Calculated properties

monoclinic Y4AlS6 [C2, #5]
functional: LAK
calculated band gap: 0.00 eV